r2SCAN meta-GGA predicts that trigonal Ga3Fe2 in P-3m1 has a crystallographic density D_x of 7.24 g/cm3, a decomposition energy ΔE_d (compound minus competing phases) of 9 meV/atom, a cohesive energy of 3.67 eV/atom and a density of states at the Fermi energy of 0.30 per eV per atom.